DFT results

Calculations on AlMe2Cl adsorbed on Ge(111), with one H on each top Ge atom (coverage 0.80 per nm², intact) with RPBE-D3//r2SCAN+rVV10 (remark: not checked against measurements) yield an adsorption energy (against half a free [AlMe2Cl]2 molecule) of 0.06 eV.